Calculated properties

rev-vdW-DF2 gives a neutral W vacancy in ZrWS3Se (P3m1) (24-atom cell) an average outward displacement of the defect's nearest neighbors of 0.103 Å and a maximum host-atom displacement of 0.212 Å. r2SCAN predicts that the neutral Na vacancy (site 2 of 2) in Na4SeSO8 (F222) (28-atom cell) has an average outward displacement of the defect's nearest neighbors of 0.100 Å and a maximum host-atom displacement of 0.202 Å. PBEsol predicts that the neutral K vacancy (next to 2 Br and 4 Cl) in ordered KBr0.5Cl0.5 (P4/mmm) (32-atom cell) has an average outward displacement of the defect's nearest neighbors of 0.134 Å and a maximum host-atom displacement of 0.188 Å. PBEsol gives a neutral Ir-on-Al antisite in B2 IrAl (Pm-3m) (32-atom cell) an average outward displacement of the defect's nearest neighbors of 0.050 Å and a maximum host-atom displacement of 0.050 Å. PBE gives neutral Ti on the Al site (site 1 of 3) in TiAl2 (Cmmm) (36-atom cell) an average outward displacement of the defect's nearest neighbors of -0.001 Å and a maximum host-atom displacement of 0.056 Å. PBE+D3(BJ) gives a neutral Li-on-Au antisite in LiAuI4 (P21/c) (24-atom cell) an average outward displacement of the defect's nearest neighbors of 0.009 Å and a maximum host-atom displacement of 1.028 Å. r2SCAN predicts that a neutral B vacancy in B2PAs (P-4m2) (32-atom cell) has an average outward displacement of the defect's nearest neighbors of 0.015 Å and a maximum host-atom displacement of 0.095 Å. PBEsol predicts that a neutral Ge-on-Si antisite (site 4 of 5) in GeSi5C6 (P3m1) (48-atom cell) has an average outward displacement of the defect's nearest neighbors of 0.063 Å and a maximum host-atom displacement of 0.072 Å. PBE+D3(BJ) predicts that neutral Sn on the Se site (next to 2 Sn and 1 Zr) in ZrSnS2Se2 (Pm) (24-atom cell) has an average outward displacement of the defect's nearest neighbors of 0.112 Å and a maximum host-atom displacement of 0.423 Å. PBEsol predicts that neutral Hf on the Ti site in ordered Hf0.75Ti0.25N (Pm-3m) (32-atom cell) has an average outward displacement of the defect's nearest neighbors of 0.011 Å and a maximum host-atom displacement of 0.024 Å. r2SCAN gives the neutral Si vacancy in ScInSi2O7 (C2) (33-atom cell) an average outward displacement of the defect's nearest neighbors of 0.368 Å and a maximum host-atom displacement of 1.367 Å. r2SCAN predicts that a neutral N vacancy in rock-salt HfN (Fm-3m) (32-atom cell) has an average outward displacement of the defect's nearest neighbors of -0.043 Å and a maximum host-atom displacement of 0.043 Å. PBEsol predicts that neutral Ni on the Hf site in HfNiGe (I-4m2) (under +2% of biaxial strain in the (001) plane (on the ordered crystal's own axes), 24-atom cell) has an average outward displacement of the defect's nearest neighbors of -0.044 Å and a maximum host-atom displacement of 0.073 Å. PBE predicts that a neutral Na vacancy in alpha-NaAlO2 (R-3m) (52-atom cell) has an average outward displacement of the defect's nearest neighbors of 0.054 Å and a maximum host-atom displacement of 0.140 Å. PBEsol predicts that a neutral C vacancy (site 2 of 3) in Ti2CN (Amm2) (24-atom cell) has an average outward displacement of the defect's nearest neighbors of 0.081 Å and a maximum host-atom displacement of 0.094 Å. PBE predicts that the neutral N vacancy (site 1 of 3) in GaAl5N6 (P31m) (36-atom cell) has an average outward displacement of the defect's nearest neighbors of -0.022 Å and a maximum host-atom displacement of 0.036 Å. PBEsol gives a neutral Pb vacancy in Pb2HfTiO6 (Amm2) (30-atom cell) an average outward displacement of the defect's nearest neighbors of 0.284 Å and a maximum host-atom displacement of 0.355 Å. PBEsol predicts that neutral Si on the Li site (11-fold site) in Li2Si (R-3m) (24-atom cell) has an average outward displacement of the defect's nearest neighbors of -0.016 Å and a maximum host-atom displacement of 0.344 Å. r2SCAN predicts that neutral Nb on the C site (next to 1 Nb and 5 Ta) in Ta5NbC3 (P1) (36-atom cell) has an average outward displacement of the defect's nearest neighbors of 0.290 Å and a maximum host-atom displacement of 0.661 Å. PBE predicts that the neutral Se vacancy in NaLaOSe (R3m) (28-atom cell) has an average outward displacement of the defect's nearest neighbors of -0.218 Å and a maximum host-atom displacement of 0.486 Å. PBE gives a neutral W vacancy (site 3 of 6) in W6MoN7 (Cm) (42-atom cell) an average outward displacement of the defect's nearest neighbors of 0.030 Å and a maximum host-atom displacement of 0.135 Å. r²SCAN+D3(BJ) gives the neutral Cl vacancy (site 2 of 2) in BiCl (C2/m) (24-atom cell) an average outward displacement of the defect's nearest neighbors of -0.131 Å and a maximum host-atom displacement of 0.421 Å. r²SCAN+D3(BJ) gives a neutral Mo vacancy (site 1 of 4) in Mo4S5Te3 (P3m1) (36-atom cell) an average outward displacement of the defect's nearest neighbors of -0.016 Å and a maximum host-atom displacement of 0.215 Å. PBE gives the neutral Mg vacancy in ordered Mg0.5Hg0.5S (R3m) (28-atom cell) an average outward displacement of the defect's nearest neighbors of 0.002 Å and a maximum host-atom displacement of 0.153 Å.